Simulation summary

[MoO(SO$_4$)(OH)(H$_2$O)$_3$] in aqueous solution (distorted octahedral, doublet, ligand bound by 1 sulfuryl O; ligand, in any protonation state: sulfate) was studied in ωB97M-V/SMD//B3LYP-D4 with no outer waters, where its Wiberg bond index between Mo and the ligand's sulphuryl O equals 0.62, its Mo–oxo bond order (Wiberg) equals 1.96, its Wiberg index for the molybdenum–hydroxide bond equals 0.88, its WBI_min(Mo–OH2) equals 0.21 and its max Wiberg BO for Mo–aqua bonds equals 0.35.